{"compound": "Al6B2N2AsP5", "space_group": "P1, #1", "method": "HSE06", "remark": "doubtful: it includes the strain energy of another functional's geometry", "energy relative to the composition-weighted average of Al3BNP3 and Al3BNAs3 in their Cm forms [meV/atom]": -20.41}